First-principles data

Within r2SCAN, Mg4La4BiSb3O2 in Amm2, no. 38 is found to have a unit cell dimension a of 6.387 Å, a b lattice parameter of 6.387 Å, a unit-cell edge length c of 16.28 Å, a volumetric mass density of 6.295 g/cm3 and a mean nearest-neighbor separation of 2.610 Å.
Within PBEsol, CrCo4Ga3 in P4/mmm, no. 123 (P = 12 GPa) is found to have a unit cell dimension a of 2.793 Å, a unit-cell edge length c of 11.10 Å, a volumetric mass density of 9.531 g/cm3, a mean nearest-neighbor separation of 2.406 Å, a shortest Cr nearest-neighbour distance of 2.383 Å and a d_max from Cr to its first coordination shell of 2.383 Å.